1. Au2 Bi1 Sb1 Te4 in P1, neutral interstitial F atom (F_i), 32-atom supercell: PBE+D3(BJ) calculated gap between the highest occupied and lowest unoccupied levels 0.000 eV
2. sodium (Na) in Pm-3n, (001) slab, d_slab = 10.8 Å: GGA-PBE N(E) within ~0.2 eV of EF 0.535 states/eV per atom